Simulation summary

[PBE] Mn2Co2N (space group Cmmm): distance from nitrogen to the furthest atom in its first coordination sphere = 1.965 Å